DFT results

When In4SiGeS10 in P1 is calculated with r²SCAN, the mixing energy relative to In₂GeS₅ and In₂SiS₅ in the P1 structure is 0.100 meV per atom.
We ran GGA-PBEsol on a tetragonal Mg₂SeTe(110) slab in I-42d, no. 122 (t_film = 8.8 Å) and found that its calculated Eg is 2.51 eV.
We ran r²SCAN on a Bi-on-Te substitution (BiTe) (next to 1 Be and 3 Zn) in trigonal beryllium mercury zinc telluride Be₂HgZnTe₄ in P3m1, no. 156 (sublattice concentration 1/16) and found that its cell parameter a is 4.200 Å, its lattice parameter c is 14.22 Å, its ⟨dNN⟩ (dopant site, 4-fold coordination) is 2.584 Å and its change in cell volume per atom is 0.050 %.
When a Pd-on-Ge substitution (PdGe) in cristobalite-type GeO₂ in P4₁2₁2, no. 92 (sublattice concentration 1/8) is calculated with MACE-MPA-0 (machine-learned potential), the ΔE_sub is 6.61 eV.